DFT results

We ran RPBE//rev-vdW-DF2 on the elementary step MoOI₃* + * → MoI₃* + O* on Mo(110) (remark: further bonds break past the saddle) and found that its forward activation barrier from the adsorbed reactant is 0.02 eV.
When the reaction RuCp(CO)2* → Ru(CO)2* + (Cp)* on Ru(10-15) is calculated with rev-vdW-DF2 (remark: this method missed its lab check), the forward activation barrier from the adsorbed reactant is 0.35 eV.